{"formula": "a single P adatom on Rh(110)", "xc": "transition-state theory on PBEsol", "remark": "the same calculation in r2SCAN+rVV10 missed its lab check on barriers", "per-path rate constant for hopping in the lowest-barrier direction at 25 °C [s⁻¹]": 8.6e+06, "per-path rate constant for hopping in the lowest-barrier direction at 100 °C [s⁻¹]": 1.1e+08, "per-path rate constant for hopping in the lowest-barrier direction at 250 °C [s⁻¹]": 2e+09, "per-path rate constant for hopping in the lowest-barrier direction at 400 °C [s⁻¹]": 9.8e+09}
{"formula": "interstitial H near the Si(001)/HfSiO4 interface", "case": "0.2 Å into the amorphous HfSiO4 from interface 1, the upper (001) face of Si against HfSiO4, bonded to 1 Hf + 1 Si at charge +1, bonded to 1 Si at charge -1", "xc": "TASK", "remark": "one site in one model; one charge is only metastable; includes a wider rearrangement of the stack; its rebonding leaves an atom further out short of a bond; not converged with the cell's size; the same calculation in HSE06 missed its lab check", "E(+1/0) − EV, with EV of Si [eV]": 1.68}
{"formula": "alpha-Al2O3", "sg": "R-3c", "case": "C on O's site next to N on O's site, charge 0, C1 symmetry", "xc": "PBEsol at r2SCAN's lattice", "N–C bond length at the defect [Å]": 1.536}
{"formula": "α-cristobalite SiO2(101) with a single-silanol density of 4.9 nm⁻²", "case": "band of the O-H stretch of OH bonded to La (one mode per cell) at the reacting site before the step La-O-H* + HfCl4 → La-O-HfCl3* + HCl (earlier: LaCp3 binds at O-H and loses Cp as CpH, then H2O replaces the grafted group's Cp with OH, releasing CpH (twice)), 1.6 nm² supercell", "xc": "rev-vdW-DF2", "remark": "such values missed their lab check in r2SCAN+rVV10; other bonds also changed, which the equation doesn't show", "harmonic vibrational frequency [cm^-1]": 3744}
{"formula": "AlP (F-43m) with Ge on 6.25% of the P sites (1.5×10²¹ cm⁻³)", "case": "periodic array of neutral dopants, at the undoped r2SCAN lattice, no spin-orbit coupling", "xc": "TASK on r2SCAN geometries", "remark": "not checked against measurements; its carriers are neither clearly free nor bound; the valence band edge is ill-defined", "ΔE on doping of the lowest split VBM level [eV]": -0.391, "spectral weight of the lowest sublevel of the split valence band edge [%]": 36, "energy shift upon doping of the second-lowest component of the split valence band maximum [eV]": 0.503, "spectral weight (SW) of the second lowest of the levels split from the top of the valence band [%]": 63}
{"formula": "indium zinc oxide (amorphous, 1 In per 3 Zn)", "case": "O atom (bonded to 2 In and 2 Zn; 2.71 Å from the defect) at an O vacancy holding two H (charge +2; as one H on metal and a hydroxyl; the missing O was bonded to 3 In and 1 Zn; nearest metals Zn at 1.7 Å, In at 2.0 Å, In at 2.6 Å, In at 3.0 Å and In at 3.6 Å)", "xc": "HSE06 on r2SCAN geometries", "remark": "such values missed their lab check; a learned potential made the glass", "nuclear quadrupole coupling constant C_Q of ¹⁷O [MHz]": -3.27}
{"formula": "Si-N cleavage reaction in the SiN_x wet etch by aqueous H3PO4 (model cluster Si(OH)3-NH2)", "case": "6 additional explicit water molecules, 1 M etchant, associative mechanism", "xc": "LC-ωPBE-D3(BJ)/SMD//B3LYP-D4", "remark": "this method missed its lab check; the change with temperature is unreliable; ωB97M-V's Si-N barriers are far below those from measured etch rates", "log10 of the per-bond transition state theory rate in s⁻¹ at 80 °C in 1 M etchant": 7.9, "log10 of the per-bond transition state theory rate in s⁻¹ at 160 °C in 1 M etchant": 8.7}
{"formula": "intermediate in the gas-phase ligand-exchange reaction TiI4 + Ga(CH3)3 → Ti(CH3)I3 + Ga(CH3)2I", "case": "singlet state, after bond formation but before bond cleavage", "xc": "ωB97X-D3(BJ)", "Ti–I distance (bond broken in the reaction) [Å]": 2.73, "Mayer bond order for the titanium–iodine bond that undergoes cleavage in the reaction": 0.84, "Ga–C distance (bond broken in the reaction) [Å]": 2.08, "Mayer bond order for the gallium–carbon bond that undergoes cleavage in the reaction": 0.63, "Ti-C bond distance (bond that forms during the reaction) [Å]": 2.42, "Mayer bond order of the new Ti–C bond made by the reaction": 0.55}
{"formula": "zirconium", "sg": "P63/mmc, No. 194", "case": "Mg_Zr at the prismatic ⟨a⟩ edge dislocation, Burgers vector b = 1/3⟨11-20⟩, dislocation line ∥ [0001], glide plane (1-100), defect spacing along the line 10.2 Å", "xc": "r2SCAN on PBEsol geometries", "remark": "this method missed its lab check in other metals", "dislocation binding energy Eb (Eb > 0 means attraction) [eV]": 0.14}
{"formula": "perovskite-type SrTiO3 co-doped on the Ti sublattice with 1 In and 1 Nb per 8 formula units", "case": "zero-stress geometry in P1, lowest-energy atomic arrangement found, axes chosen so that apc ≤ bpc ≤ cpc", "xc": "r2SCAN+rVV10", "remark": "not checked against measurements; omits the quantum motion that keeps real SrTiO3 non-polar; includes local shifts around the defects", "mean Ti polar displacement along the a axis [Å]": 0.039, "mean polar displacement Δ_Ti along b [Å]": 0.096, "average polar shift of Ti in the c direction [Å]": 0.042}
{"formula": "Ir(111), with a quarter layer of O in fcc hollows (2×2)", "case": "Al atom (bonded to 3 N, and to O of the surface) of intact adsorbed Al(NMe2)3, coverage 0.98 per nm²", "xc": "r2SCAN ΔSCF on r2SCAN+rVV10 geometries", "remark": "its lab check passed, but had no case like this; its calibration, in a metal, may not carry over", "binding energy of the Al 2p3/2 photoemission line (zero at the Fermi level, calibrated using one measured line) [eV]": 73.17}
{"formula": "Ga7AlAs8", "sg": "F-43m, No. 216", "case": "Pd atom occupying an Al lattice site, ordered alloy", "xc": "DD-RSH-CAM", "most positive thermodynamically stable charge state [e]": 1}
{"formula": "GaP", "sg": "F-43m", "case": "recoiling P atom, bonded to 4 Ga, 144-atom cell at 0 K, kicked along [-0.2 -1 -0.57], 29° from pointing at a bonded neighbour, on a line that passes 1.1 Å from the Ga atom 2.1 Å ahead, one trajectory after a recoil of 20.6 eV", "xc": "r2SCAN molecular dynamics", "remark": "may be off, as a trajectory didn't conserve energy well", "E_pot(t = 38.06 fs) − E_pot(perfect crystal) [eV]": 11.15, "E_pot(t = 58.69 fs) − E_pot(perfect crystal) [eV]": 11.64, "E_pot(t = 85.79 fs) − E_pot(perfect crystal) [eV]": 14.41, "E_pot(t = 130.67 fs) − E_pot(perfect crystal) [eV]": 16.14, "E_pot(t = 192.72 fs) − E_pot(perfect crystal) [eV]": 15.54, "E_pot(t = 289.4 fs) − E_pot(perfect crystal) [eV]": 11.19}
{"formula": "Sb-substituted TiO2 (rutile phase, 4 Sb replacing Ti, 1 Ti vacancy, 12 f.u. cell)", "case": "lowest-energy configuration found, zero stress, space group Pmm2", "xc": "PBEsol", "remark": "not checked against measurements; the rutile cell can't hold a distortion that may lower it; its symmetry isn't settled", "minimum Γ-point optical phonon wavenumber (35-atom cell, without LO/TO splitting) [cm^-1]": 2, "Gamma-point frequency of the top optical branch (35-atom cell, nonanalytic term omitted) [cm^-1]": 858}
{"formula": "pristine palladium (111) substrate", "case": "As atom (bonded to 3 Pd of the surface) of reacted AsH3 (split into As (on Pd) and 3 × H (on Pd)), adsorbed at a surface density of 0.95 × 10¹⁴ per cm²", "xc": "RPBE ΔSCF on r2SCAN+rVV10 geometries", "remark": "its lab check passed, but had no case like this; its calibration, in a metal, may not carry over; other products may be lower", "binding energy of the As 3d5/2 photoemission line (zero at the Fermi level, calibrated using one measured line) [eV]": 40.87}
{"formula": "gaseous NbCl5(NHMe2)", "case": "name: pentachloro(dimethylamine)niobium", "xc": "ωB97X-D3(BJ)", "minimum center–ligand bond length r(Nb–Cl) [Å]": 2.254, "max. central atom-ligand distance d(Nb-Cl) [Å]": 2.331, "d(Nb–N) [Å]": 2.380, "smallest Cl–Nb–Cl bond angle [°]": 89, "largest Cl–Nb–Cl bond angle [°]": 166, "θ_min(Cl–Nb–N) [°]": 80}
{"formula": "first-order saddle point along the gas-phase abstraction path from SiCl(CH3)3 + NH2 to SiCl(CH2)(CH3)2 + NH3", "case": "on the doublet potential energy surface", "xc": "ωB97X-D3(BJ)", "imag. freq. (abs. value) [cm^-1]": 1808, "Hirshfeld charge of the first reactant fragment [e]": 0.04, "total spin population on the atoms of the first reactant": 0.47}
{"formula": "a free-standing (0001) film of 7 cation layers cut from wurtzite (P63mc) GaN", "case": "2×2 cell, with 3 × (OH⁻ added on the positive face and H⁺ added on the negative face), doped with 1 In for Ga per 35 Å² cell, dopants in the outermost cation layer at the polarization's positive face", "xc": "r2SCAN+rVV10", "remark": "not checked against measurements", "average change in bond vectors upon doping, cation layer 7 counted from the polarization-positive face [Å]": 0.00}
{"formula": "cubic diamond (carbon)", "case": "pair made of substitutional Sn and H in an interstitial position, M_tot = 0 μ_B at q = +1, M_tot = 1 μ_B at q = 0", "xc": "HSE06", "remark": "the pair isn't bound at some charges; such values missed their lab check", "Franck–Condon relaxation energy in charge state +1 after a vertical transition from charge state 0 [eV]": 1.71, "Franck–Condon relaxation energy in charge state 0 after a vertical transition from charge state +1 [eV]": 0.66}
{"formula": "indium zinc oxide (amorphous, 1 In per 2 Zn)", "case": "O atom (bonded to 2 In and 2 Zn at 1.98 to 2.24 Å), defect-free, melt-quenched sample 7", "xc": "r2SCAN with semicore states", "remark": "such values missed their lab check; a learned potential made the glass", "nuclear quadrupole coupling constant C_Q of ¹⁷O [MHz]": -3.01}
{"formula": "InAlP2", "sg": "P-4m2", "case": "interstitial W", "xc": "r2SCAN with HSE06 band edges", "remark": "a lower state may be missing; spin-orbit coupling matters here, and is left out; less sure for a partly filled d or f shell", "charge-state transition level (2+/+) referenced to the VBM [eV]": 0.73, "charge-state transition level (2+/+) under the CBM [eV]": 1.54, "charge-state transition level (+/0) referenced to the VBM [eV]": 1.24, "charge-state transition level (+/0) under the CBM [eV]": 1.02}
{"formula": "peroxyacetic acid/HF oxidation of the Si-Si bond in the silicon cluster model SiH2F-SiH3, in water", "case": "stepwise oxidation mechanism, with 3 additional explicit waters, etchant as a preformed complex at 1 M", "xc": "ωB97M-V/SMD//B3LYP-D4", "remark": "this method missed its lab check; in ωB97M-V/SMD it lies below a neighboring minimum, so is no barrier from that side", "ΔG at 25 °C from the separated reactants to the first transition state (Si–O bond formation with hydrogen transfer) [kJ mol⁻¹]": 30.3}
{"formula": "alpha-bismuth telluride", "case": "Ir atom occupying a Bi lattice site", "xc": "r2SCAN+rVV10 with HSE06 band edges", "remark": "this method missed its lab check", "only thermodynamically stable charge state [e]": 0.00}
{"formula": "an As dangling bond (backed by one Al, one Ga and one In) with S in place of the As near the interface of Al2O3 on As-terminated In0.5Ga0.5As(001)", "case": "1.1 Å into the In0.5Ga0.5As from interface 1, the upper As-terminated (001) face of In0.5Ga0.5As against Al2O3", "xc": "HISS", "remark": "one site in one model; shallow levels aren't counted", "stable charge state q for EF anywhere in the In0.5Ga0.5As band gap [e]": 0.00}
{"formula": "low-density a-InGaZnO4 model with ρ = 5.24 g·cm⁻³", "case": "O atom (bonded to 2 In, 1 Ga and 1 Zn; 3.09 Å from the defect) at an O vacancy with one H 3.9 Å away (charge -1; as H on metal; the missing O was bonded to 2 In and 1 Ga; the metals nearest to the vacant site are In at 1.6 Å, In at 2.0 Å, In at 2.9 Å, In at 3.5 Å and Ga at 3.5 Å)", "xc": "LAK on r2SCAN geometries", "remark": "such values missed their lab check; a learned potential made the glass; metals trap two of the electrons, and in HSE06 such forms are almost never as stable as charge +1", "nuclear quadrupole coupling constant C_Q of ¹⁷O [MHz]": 1.75}
{"formula": "6-atom Ta nanocluster on adsorbate-free beta-Si3N4(0001)", "case": "no chemical reaction with the support", "xc": "HSE06+D3(BJ)//r2SCAN+rVV10", "remark": "the same calculation in r2SCAN+rVV10 missed its lab check; an atom lies within the surface; rests on an intact structure that is metastable against reacting with the surface; the surface is metastable, as it has a lower form; the flat form isn't level", "energy of the non-flat (heaped or upright) geometry referenced to the flat-lying geometry [eV]": 0.44}
{"formula": "As2Se3 (amorphous)", "case": "one CO2 molecule, energetically preferred site in one glass model, centered 2.54 Å from the nearest atom of the unperturbed network, closest approach O–As at 2.93 Å", "xc": "r2SCAN on r2SCAN+rVV10 geometries", "remark": "not checked against measurements; a learned potential made the glass", "solution energy E_sol (gas-phase reference, negative = bound) [eV]": 0.15}
{"formula": "a-InGaZnO (In:Ga:Zn = 1:3:6)", "case": "O atom (bonded to 2 In and 1 Ga; 3.69 Å from the defect) at two interstitial H from a split H2 (charge 0; as one H on metal and a hydroxyl; the metals nearest to either H are Zn at 1.7 Å, Zn at 1.8 Å, Ga at 2.3 Å, Zn at 2.5 Å and In at 2.7 Å)", "xc": "r2SCAN", "remark": "such values missed their lab check; a learned potential made the glass", "nuclear quadrupole coupling constant C_Q of ¹⁷O [MHz]": 2.56, "quadrupolar asymmetry": 0.73}
{"formula": "O interstitial near the Al2O3/4H-SiC(0001) interface", "case": "5.2 Å into a-Al2O3 from interface 2 (C-face 4H-SiC(000-1)/Al2O3), coordinated by 2 Al in charge state 0, by 3 Al in charge state -2", "xc": "HSE06", "remark": "one site in one model", "M_tot (spin) for charge state -1 [μ_B]": 1, "distance from the O atom to its nearest bonded neighbor, Al, in the -1 charge state [Å]": 1.875, "intrinsic atomic orbital (IAO) partial charge of O in charge state -1 [e]": -0.64, "Hirshfeld spin moment of the O atom carrying the most spin, charge state -1 [μ_B]": 0.48}
{"formula": "indium gallium oxide (amorphous, 1 In per 5 Ga)", "case": "Ga atom (bonded to 4 O and 1 H; to 5 O without the defect; 1.85 Å from the defect) at an O vacancy holding two H (charge 0; as two H on metals; the missing O was bonded to 3 Ga; nearest metals Ga at 1.9 Å, Ga at 1.9 Å, Ga at 2.1 Å, Ga at 3.1 Å and Ga at 3.6 Å)", "xc": "r2SCAN", "remark": "not checked against measurements; a learned potential made the glass; with the core hole its sign may differ", "initial-state chemical shift of the Ga 1s binding energy from its mean in the defect-free film [eV]": 0.50, "initial-state contribution to the Ga 1s binding energy shift, referenced to the same atom with no defect present [eV]": 0.36}
{"formula": "rutile magnesium fluoride", "case": "Cd atom occupying a Mg lattice site", "xc": "DD-RSH-CAM", "remark": "this charge state isn't settled", "d_min(Cd–F), q = +1 [Å]": 1.98, "Cd off-site displacement, q = +1 [Å]": 0.02, "d_min(Cd–F), q = 0 [Å]": 2.15, "Cd off-site displacement, q = 0 [Å]": 0.00, "d_min(Cd–F), q = -1 [Å]": 2.29, "Cd off-site displacement, q = -1 [Å]": 0.23}
{"formula": "TS2 (aqueous Sn–O cleavage by HF2⁻, Sn(OH)3-OSn(OH)3 cluster model of SnO2)", "case": "3 further explicit waters, etchant at 1 mol/L, a path on which the metal first binds the new group; at this point: Sn-F forms", "xc": "ωB97M-V/SMD//B3LYP-D4", "Wiberg bond index (WBI) for the Sn-O bond to the departing group": 0.40, "IAO partial charge of the central Sn [e]": 2.01, "IAO atomic charge on the departing O atom [e]": -0.86, "Wiberg index for the partially formed Sn-F bond": 0.07}